According to r2SCAN, Hf4SiC2As (No. 187) has a bare conduction-electron plasma energy Ep of 3.55 eV, a minimum unscreened ħω_p over polarizations of 2.12 eV, a ħω of the lowest plasmon of 20.06 eV, a plasmonic quality factor −ε1/ε2 at 633 nm of 0.03, a total solar absorptance of an opaque surface of 47 % and a luminous transmittance T_lum for a 10 nm thin film of 29 %.
At the r2SCAN level, Co3K2S4 (No. 69) shows a 3p-projected electron count per K site in the occupied bands of 6.0, a DOS-weighted average of E − E_VBM over occupied K 3p states of -14.17 eV, a 3d-projected electron count per Co site in the occupied bands of 7.7, a DOS-weighted average of E − E_VBM over occupied Co 3d states of -1.42 eV, a 3p-projected electron count per S site in the occupied bands of 4.7 and a DOS-weighted average of E − E_VBM over occupied S 3p states of -3.69 eV.
According to r2SCAN shifted to the HSE06 gap, BiGeF5 (No. 1) has a lowest photon energy with direct absorption coefficient α_dir ≥ 1 μm⁻¹ of 5.44 eV, a computed energy difference ΔE (absorption onset minus band gap) of 0.17 eV, a lowest photon energy with direct absorption coefficient α_dir ≥ 10 μm⁻¹ of 5.54 eV, an α_direct at λ = 589 nm of 0.00 per μm and a photovoltaic efficiency limit of a 0.5 μm film from direct optical transitions of 0.0 %.
According to r2SCAN, BiIn2Au8 (No. 2) has a single-crystal elastic constant C24 of -0.4 GPa, a single-crystal elastic constant C25 of -2.7 GPa, a single-crystal elastic constant C26 of -0.1 GPa, a single-crystal elastic constant C34 of 0.1 GPa, a single-crystal elastic constant C35 of 4.5 GPa and a single-crystal elastic constant C36 of 0.1 GPa.
At the r2SCAN level, Ni3Ho2B6 (No. 65) (remark: 4f moments left out) shows a d ln μ/d ln V of the magnetic moment μ of 5.03 and a hydrostatic bulk modulus of 199 GPa.
At the HSE06 level, EuLaTe4 (No. 99) shows a computed E_gap of 0.00 eV.
At the r2SCAN level, AuSrSi (No. 198) shows a formation enthalpy of -0.68 eV per atom.
According to r2SCAN+rVV10, C32H32N2O3 (No. 5) has a V/N of 8.7 A^3/atom.
At the r2SCAN level, RhCo2Se6 (No. 12) shows an ωp of 2.13 eV, a √⟨v_F²⟩ of 3.74 ×10⁵ m/s, a resistivity–mean free path product (ρλ) of 44.5 ×10⁻¹⁶ Ω m², a smallest intraband plasma frequency of 1.07 eV, a largest principal plasma frequency of 2.60 eV and a resistivity–mean free path product along the best axis of 33.0 ×10⁻¹⁶ Ω m².
According to r2SCAN, Li7N2I (R3m) has a formation enthalpy of -0.65 eV per atom.
According to r2SCAN, Sc3Ru2Ga4 (C2/m) has a density of states at the Fermi energy of 0.32 per eV per atom.
According to r2SCAN, TaMgLaSrO6 (No. 7) has a shear elastic modulus of 83.0 GPa, an elastic modulus (E) of 210 GPa, a Poisson's ratio σ of 0.27, a density of 6.90 g/cc, a hydrostatic bulk modulus of 149 GPa and a universal elastic anisotropy (AU) of 0.11.
At the r2SCAN level, FeMoV2 (No. 123) shows a V/N of 13.5 A^3/atom.
At the r2SCAN level, Ga4Zn3 (No. 148) shows an average Bader charge of Zn of 0.06 e and an average Bader charge of Ga of -0.05 e.
At the r2SCAN+U shifted to the HSE06 gap level, FeAlO5P (No. 14) shows a lowest photon energy with direct absorption coefficient α_dir ≥ 1 μm⁻¹ of 4.54 eV, a computed energy difference ΔE (absorption onset minus band gap) of 0.60 eV, a lowest photon energy with direct absorption coefficient α_dir ≥ 10 μm⁻¹ of 6.95 eV, an α_direct at λ = 589 nm of 0.00 per μm and a photovoltaic efficiency limit of a 0.5 μm film from direct optical transitions of 0.0 %.
According to r2SCAN+rVV10, C14H20CoSi2 (No. 4) has a formation enthalpy of -0.05 eV per atom.